Calculated properties

When RbAg$_3$Te$_2$ (rubidium silver telluride) (space group P-3m1) (+0.8% biaxial strain in the (0001) plane) is calculated with rMS-RPBEl, the calculated energy gap is 2.21 eV.
When CoNi3Cu2 (space group P2/m) is calculated with LDA (VWN), the magnetic moment is 0.49 μB/atom.
We ran r²SCAN on Ga$_2$MgSe$_3$Te (space group P1) (+0.75% uniaxial strain along [010]) (remark: without LO-TO splitting) and found that its top zone-centre optical mode is 276 cm-1.
We ran r2SCAN+rVV10 on ZrTaSnSe$_6$ (zirconium tantalum tin selenide) (space group P3m1) and found that its lowest ω$_{opt}$(Γ) (< 0 if imaginary) is 19.68 cm-1.
We ran LDA on CoCdS₂ (space group P-4m2) (remark: not the ground state) and found that its maximum local spin moment is 2.230 μB.
When AuAlS2 (space group P63/mmc) is calculated with evGW@r2SCAN, the calculated min. direct gap is 3.064 eV.
When ZrTiTe4 (space group P2/m) (-1% uniaxial strain along [001]) is calculated with rVV10, the calculated energy gap is 0.00 eV.
We ran r2SCAN+rVV10 on 2H-vanadium(IV) selenide (space group P6$_3$/mmc) and found that its mass per unit volume is 5.606 g/cm^3, its average nearest-neighbor distance is 2.492 Å, its lattice parameter along the a axis is 3.333 Å, its c is 12.86 Å and its average Se-site bond length (3 nearest neighbors) is 2.492 Å.